DFT results

AuS₄Sc₆ (space group Cmcm); r²SCAN; bulk modulus: 100 GPa